intermediate in the aqueous cleavage of the Si-P bond of SiH2(OH)-PH2 (a cluster model of phosphorus-doped silicon) by HF2⁻ with NH4⁺, 3 further explicit waters, etchant at 1 mol/L, its parts already together, associative path; at this point: adduct; B3LYP-D4/C-PCM; r(Si–P_leaving): 2.292 angstrom; new-bond length d(Si–F): 1.858 angstrom; new bond–leaving group bond angle: 86 °
the fourth transition state in the aqueous oxidation of the Si-P bond of SiH2(OH)-PH2 (a cluster model of phosphorus-doped silicon) by H2SO5, 3 further explicit waters, etchant at 1 mol/L, its parts already together, multistep oxidation; at this point: Si-P breaks; B3LYP-D4/C-PCM; r(Si–P_leaving): 2.851 angstrom; imaginary frequency (absolute value): 46 cm^-1